Computed values

1. Ir2As2TeSe [P2_1]: HSE06 hybrid DFT (remark: doubtful: it includes the strain energy of another functional's geometry) energy of mixing from IrAsTe and IrAsSe in the P213 structure 28.68 meV/atom